Calculated properties

| Formula | Symmetry | System | Theory | Remark | Lowest eigenvalue of the elastic dipole tensor in charge state -1, with the Fermi level at the VBM (positive for lattice expansion) [eV] | Intermediate principal value of the elastic dipole tensor (positive = expansive) for charge state -1, Fermi level at the VBM [eV] | Maximum principal elastic dipole, charge -1, E<sub>F</sub> − E<sub>VBM</sub> = 0 (positive for expansion) [eV] |
|---|---|---|---|---|---|---|---|
| monoclinic hafnium oxide | P2<sub>1</sub>/c, #14 | Nb<sub>Hf</sub>-V<sub>O</sub>, ground-state configuration in each charge state | HSE06 hybrid DFT | the supercell may bias an open shell's anisotropy; not checked against measurements | -2.4 | -1.9 | 3.1 |